At the DFT (r2SCAN) level, the complex formed by a missing Ge atom and F in an interstitial position in zinc-blende Si0.5Ge0.5 (atomically ordered alloy, net magnetization 0 μB/cell (q = +1), 1 μB/cell (q = 0)) (remark: the same atoms are lower as another defect; one charge is never the lowest (negative U); one charge would lose its carrier to a band; such values missed their lab check) shows a Franck–Condon energy EFC in final charge state +1, from the ground-state geometry of initial charge state 0 of 0.11 eV, a Huang–Rhys factor for lattice relaxation after the charge-state change 0 → +1, evaluated in charge state +1 of 9.0, an effective mode energy in charge state +1, one-dimensional +1/0 configuration coordinate of 12 meV, a Franck–Condon energy EFC in final charge state 0, from the ground-state geometry of initial charge state +1 of 0.13 eV, a Huang–Rhys factor for lattice relaxation after the charge-state change +1 → 0, evaluated in charge state 0 of 9.8 and an effective mode energy in charge state 0, one-dimensional +1/0 configuration coordinate of 13 meV.

According to ωB97M-V//ωB97X-D3(BJ), the bimolecular gas-phase insertion step SiF2 + NbI5 → Nb(SiF2I)I4 (remark: this method missed its lab check on transition metals' reaction enthalpies) has a ΔrH(298 K) of -134.4 kJ/mol, a reaction Gibbs energy ΔrG at 100 °C and 1 bar of -67.0 kJ/mol, a reaction Gibbs energy ΔrG at 200 °C and 1 bar of -48.5 kJ/mol, a reaction Gibbs energy ΔrG at 300 °C and 1 bar of -30.1 kJ/mol and a reaction Gibbs energy ΔrG at 400 °C and 1 bar of -11.7 kJ/mol.

According to DFT (r2SCAN), an O atom (bonded to 2 In and 2 Zn; 3.56 Å from the defect) at an O vacancy holding one H (charge +1; as H on metal; the missing O was bonded to 2 In and 2 Zn; nearest metals Zn at 2.0 Å, In at 2.3 Å, Zn at 2.4 Å, In at 2.5 Å and Zn at 2.9 Å) in amorphous InGaZnO_x (In/Ga/Zn molar ratio 5/1/6) (remark: not checked against measurements; a learned potential made the glass; without the cell's charged background, about 0.2 eV higher per unit of positive charge; with the core hole its sign may differ) has an initial-state O 1s core-level shift (CLS) from the mean O binding energy in the defect-free film of 0.29 eV and an initial-state O 1s core-level shift (CLS) from the same atom's binding energy in the pristine structure of 0.14 eV.

At the LC-ωPBE-D3(BJ)/SMD//B3LYP-D4 level, the aqueous cleavage of the Si-Br bond of Si(SiH3)3-Br (a cluster model of silicon after a halogen's etch) by HO2⁻ (keeping its O-O bond) (3 additional explicit H₂O, etchant at 1 mol L⁻¹, alternative pathway (associative) rather than the lowest found) (remark: this method missed its lab check; rough, as a constrained structure stands in for a saddle) shows an activation free energy at 25 °C (largest rise from the reactants or any earlier minimum) of 35.4 kJ/mol.

According to ωB97M-V/SMD//B3LYP-D4, F⁻ attack on a Ge(SiH3)(OH)2-SiH3 cluster representing SiGe with Ge–Si bond rupture in aqueous medium (1 further explicit water, etchant at 1 mol/L, associative path) (remark: this method missed its lab check; with so few waters the separated reactants lie too high, so the etchant seems too reactive) has a ΔG of the reactant complex vs. separated reactants (25 °C) of -3.2 kJ/mol, a ΔG_TS1 relative to the sum of the isolated reactants (Ge–F bond making, T = 25 °C) of 8.7 kJ/mol, a ΔG(INT1, adduct) at 25 °C relative to separated reactants of -5.0 kJ/mol, a Gibbs free energy of TS2 (Ge–Si bond cleavage) relative to the separated reactants at 25 °C of 81.6 kJ/mol, a G(INT2) − G(separated reactants) at 25 °C (bond broken, new group on the center) of 78.5 kJ/mol and a G(TS3, H transfer) − G(isolated reactants) at 25 °C of 86.9 kJ/mol.

According to ωB97M-V//ωB97X-D3(BJ), the gas-phase dissociative ionization e⁻ + GeH3(SiMe3) → GeH3 + SiMe3⁺ + 2 e⁻ (remark: not checked against measurements) has a thermochemical reaction threshold ΔE(0 K) of 9.32 eV.

According to binary-encounter-Bethe (BEB) theory on Hartree-Fock orbitals with an ωB97M-V threshold, gaseous SbH2(SH) (name: dihydrido(sulfanyl)antimony) (remark: not checked against measurements) has a total ionization cross section at an incident electron energy of 70 eV of 9.46 Å², a total ionization cross section at an incident electron energy of 100 eV of 8.67 Å², a total ionization cross section at an incident electron energy of 200 eV of 6.31 Å², a total ionization cross section at an incident electron energy of 500 eV of 3.46 Å² and a total ionization cross section at an incident electron energy of 1000 eV of 2.03 Å².

At the optB88-vdW//rev-vdW-DF2 level, CdCl2-type cobalt chloride (remark: not checked against measurements; open d shells are described poorly without a U) shows a ΔHf(298 K) from Co(s) and Cl2(g, 1 bar), harmonic approximation of -0.796 eV atom⁻¹.